* Ga2Al5As2Sb5 [R3m], +2.4% uniaxial strain along [0001], other dimensions held: r2SCAN meta-GGA lowest optical phonon at the zone centre (negative if imaginary) 30.98 cm⁻¹
* Sr3Ga2As4 [C2/m]: PET-OMAD-S (machine-learned potential) lowest optical phonon at the zone centre (negative if imaginary) 51.16 cm⁻¹